{"formula": "TiTaN2", "sg": "#141", "case": "Pd_N, alloy with ordered site occupancies", "xc": "r2SCAN meta-GGA", "partial charge on palladium from Bader analysis [e]": -1.13, "magnetic moment on the Pd atom [Bohr magnetons]": 0, "relaxation volume [Å³]": 14.3, "shortest palladium-titanium distance [Å]": 2.31, "shortest palladium-tantalum distance [Å]": 2.44, "shortest palladium-nitrogen distance [Å]": 2.89}